First-principles data

compound  symmetry  system  method  energy relative to the unstrained cell [meV/atom]  mean in-plane stress, positive in tension [GPa]
tetragonal Fe<sub>2</sub>As  #129  (001) in-plane biaxial strain of +1.5%  PET-OMat-S (machine-learned potential)  2.848  2.223
Zn<sub>3</sub>MgO<sub>4</sub>  #121  (001) in-plane biaxial strain of -1.2%  PET-OMAD-S (machine-learned potential)  1.133  -1.289